Formula & Method & Remark & Total magnetic moment (spin only) in charge state 0 [μ_B] \\
\hline
free-standing 2H-MoSe$_{2}$ monolayer with Co at the Se site & hybrid DFT (HSE06) & may be a broken-symmetry spin state; such sites, shapes and spins missed their lab check & 1 \\